Calculated properties

Ta$_4$N$_5$ in I4/m, hydrogen hopping between interstitial positions, H in 2-fold N coordination at the rate-determining saddle point for three-dimensional diffusion by DFT (r2SCAN) => shortest hydrogen-nitrogen distance 1.33 Å, distance from H to the nearest ideal N lattice site 1.46 Å, hydrogen hopping distance 1.11 Å